DFT results

Q: What does DFT-r2SCAN give for Hf2Pd8P [No. 71]?
A: The plasma frequency is 3.12 eV, the rms Fermi velocity is 4.89 ×10⁵ m/s, the resistivity times mean free path is 27.2 ×10⁻¹⁶ Ω m², the lowest plasma frequency is 1.93 eV, the highest plasma frequency is 4.23 eV and the resistivity times mean free path along best axis is 16.1 ×10⁻¹⁶ Ω m².

Q: What does DFT-r2SCAN give for ZrFe4Ni [No. 216]?
A: The plasma frequency is 3.07 eV, the rms Fermi velocity is 2.04 ×10⁵ m/s, the resistivity times mean free path is 15.0 ×10⁻¹⁶ Ω m² and the spin polarisation of current is 42 %.

Q: What does DFT-r2SCAN give for Ca3Ni2In3 [No. 12]?
A: The plasma frequency is 4.26 eV, the rms Fermi velocity is 6.13 ×10⁵ m/s, the resistivity times mean free path is 17.3 ×10⁻¹⁶ Ω m², the lowest plasma frequency is 3.35 eV, the highest plasma frequency is 4.83 eV and the resistivity times mean free path along best axis is 13.2 ×10⁻¹⁶ Ω m².

Task: estimate the DFT-r2SCAN result for MgRh3Ga2 [No. 191].
Answer: plasma frequency 5.11 eV, rms Fermi velocity 5.39 ×10⁵ m/s, resistivity times mean free path 12.2 ×10⁻¹⁶ Ω m², lowest plasma frequency 3.26 eV, highest plasma frequency 7.56 eV and resistivity times mean free path along best axis 5.91 ×10⁻¹⁶ Ω m²

Task: estimate the DFT-r2SCAN result for AcAg2Zn3 [P6/mmm].
Answer: plasma frequency 5.31 eV, rms Fermi velocity 6.67 ×10⁵ m/s, resistivity times mean free path 12.6 ×10⁻¹⁶ Ω m², lowest plasma frequency 5.10 eV, highest plasma frequency 5.70 eV and resistivity times mean free path along best axis 11.7 ×10⁻¹⁶ Ω m²

Q: What does DFT-r2SCAN give for CuNiS2 [No. 115]?
A: The plasma frequency is 2.34 eV, the rms Fermi velocity is 2.31 ×10⁵ m/s, the resistivity times mean free path is 22.1 ×10⁻¹⁶ Ω m², the lowest plasma frequency is 1.60 eV, the highest plasma frequency is 2.63 eV and the resistivity times mean free path along best axis is 17.8 ×10⁻¹⁶ Ω m².

Q: What does DFT-r2SCAN give for NbW2Mo [Fm-3m]?
A: The plasma frequency is 7.16 eV, the rms Fermi velocity is 8.50 ×10⁵ m/s and the resistivity times mean free path is 9.15 ×10⁻¹⁶ Ω m².

Task: estimate the r²SCAN+rVV10 result for Y8BiSb5 [I-4].
Answer: plasma frequency 1.35 eV, rms Fermi velocity 1.86 ×10⁵ m/s, resistivity times mean free path 56.7 ×10⁻¹⁶ Ω m², lowest plasma frequency 1.33 eV, highest plasma frequency 1.40 eV and resistivity times mean free path along best axis 54.4 ×10⁻¹⁶ Ω m²

Q: What does r²SCAN+rVV10 give for Tl3Np2VSe6 [C2/m]?
A: The plasma frequency is 0.38 eV, the rms Fermi velocity is 1.17 ×10⁵ m/s, the resistivity times mean free path is 435 ×10⁻¹⁶ Ω m², the lowest plasma frequency is 0.20 eV, the highest plasma frequency is 0.55 eV and the resistivity times mean free path along best axis is 241 ×10⁻¹⁶ Ω m².

Task: estimate the DFT-r2SCAN result for Ru2GeSb [No. 26].
Answer: plasma frequency 2.31 eV, rms Fermi velocity 3.47 ×10⁵ m/s, resistivity times mean free path 32.2 ×10⁻¹⁶ Ω m², lowest plasma frequency 1.42 eV, highest plasma frequency 3.33 eV and resistivity times mean free path along best axis 15.8 ×10⁻¹⁶ Ω m²

Q: What does DFT-r2SCAN give for YRuRhB2 [No. 119]?
A: The plasma frequency is 2.60 eV, the rms Fermi velocity is 5.49 ×10⁵ m/s, the resistivity times mean free path is 41.6 ×10⁻¹⁶ Ω m², the lowest plasma frequency is 1.85 eV, the highest plasma frequency is 2.91 eV and the resistivity times mean free path along best axis is 35.0 ×10⁻¹⁶ Ω m².

Task: estimate the DFT-r2SCAN result for Y2CuAuAl6 [P4mm].
Answer: plasma frequency 4.16 eV, rms Fermi velocity 7.06 ×10⁵ m/s, resistivity times mean free path 21.7 ×10⁻¹⁶ Ω m², lowest plasma frequency 3.21 eV, highest plasma frequency 4.56 eV and resistivity times mean free path along best axis 18.9 ×10⁻¹⁶ Ω m²